{"formula": "amorphous HfO2 with 6.7 OH per nm²", "case": "reaction O-H* + Hf(NMe2)4 → O-Hf(NMe2)3* + HNMe2 (Hf(NMe2)4 = tetrakis(dimethylamido)hafnium) at a full inhibitor layer of pyrrole (bound by pyrrole + OH* → C4H4N* + H2O; 3.3 per nm²), less one molecule per cell,, 1.19 nm² cell, gas at 10 Pa", "xc": "transition-state theory on HSE06-D3(BJ)//r2SCAN+rVV10", "remark": "not checked against measurements; one patch of a glass that a learned potential made; the top may be a constrained point on the way into the layer; with estimated vibrations", "base-10 logarithm of the per-site net rate in s⁻¹ at 150 °C, assuming no competing reactions": 4.0, "base-10 logarithm of the per-site net rate in s⁻¹ at 250 °C, assuming no competing reactions": 3.0, "base-10 logarithm of the per-site net rate in s⁻¹ at 350 °C, assuming no competing reactions": 1.6}
{"formula": "clean TiN(100)", "case": "reaction [C2H5S2]* + Ru(tmm)(CO)3 → [C2H5S2]Ru(tmm)(CO)2* + CO (Ru(tmm)(CO)3 = tricarbonyl(trimethylenemethane)ruthenium) at a full inhibitor layer of 1,2-ethanedithiol (bound by ethanedithiol → C2H5S2* + ½ H2; 3.4 per nm²), supercell area 1.78 nm², p_gas = 10 Pa", "xc": "transition-state theory on optB88-vdW//r2SCAN+rVV10", "remark": "not checked against measurements; an unconfirmed saddle; its electronic state is in doubt; the reference layer relaxed to a lower form; with estimated vibrations", "base-10 logarithm of the per-site net rate in s⁻¹ at 150 °C, assuming no competing reactions": -13.6, "base-10 logarithm of the per-site net rate in s⁻¹ at 250 °C, assuming no competing reactions": -11.5, "base-10 logarithm of the per-site net rate in s⁻¹ at 350 °C, assuming no competing reactions": -10.0}
{"formula": "bare W(110) slab", "case": "reaction MoCl5 → MoCl4* + Cl* at a full inhibitor layer of benzoic acid (bound by PhCOOH → C7H5O2* + ½ H2; 2.0 per nm²), less one molecule per cell,, supercell area 1.48 nm², p_gas = 10 Pa", "xc": "transition-state theory on r2SCAN+rVV10", "remark": "not checked against measurements; from a constrained structure, not a true saddle; the product can fall back, so it assumes a further step that takes 1 s; with estimated vibrations", "base-10 logarithm of the per-site net rate in s⁻¹ at 250 °C, assuming no competing reactions": 2.1, "base-10 logarithm of the per-site net rate in s⁻¹ at 400 °C, assuming no competing reactions": 1.8, "base-10 logarithm of the per-site net rate in s⁻¹ at 550 °C, assuming no competing reactions": 1.7}
{"formula": "non-crystalline SiO2 with 4.1 surface OH groups per square nanometer", "case": "reaction O-H* + Ta(NtBu)(NMe2)3 → O-Ta(NHtBu)(NMe2)3* (Ta(NtBu)(NMe2)3 = (tert-butylimido)tris(dimethylamido)tantalum) at a full inhibitor layer of (dimethylamino)trimethylsilane (bound by SiMe3(NMe2) + H* → SiC3H9* + C2H7N; 2.8 per nm²), less one molecule per cell,, supercell area 1.45 nm², p_gas = 10 Pa", "xc": "transition-state theory on r2SCAN+rVV10", "remark": "not checked against measurements; one patch of a glass that a learned potential made; the product can fall back, so it assumes a further step that takes 1 s; the slab has a lower form; with estimated vibrations", "base-10 logarithm of the per-site net rate in s⁻¹ at 150 °C, assuming no competing reactions": -3.4, "base-10 logarithm of the per-site net rate in s⁻¹ at 250 °C, assuming no competing reactions": -6.1, "base-10 logarithm of the per-site net rate in s⁻¹ at 350 °C, assuming no competing reactions": -7.9}